## C6H16CoN10O8 (P-1), +3.6% biaxial strain in the (001) plane, other dimensions held
HSE06+D3 results
calculated band gap: 5.05 eV

## CdZn5Ga4 (R-3m)
DFT-PBEsol results
lowest optical phonon at the zone centre (negative if imaginary): 33.44 cm⁻¹

## Fe5GaIn2 (P4/mmm)
GAM results
net magnetic moment: 1.64 μB/atom

## C4H5N3O2 (P1, No. 1), at 8 GPa
HSE06+D3 results
longest distance from C to its first shell of neighbours: 1.387 Å
change in volume: -22.55 %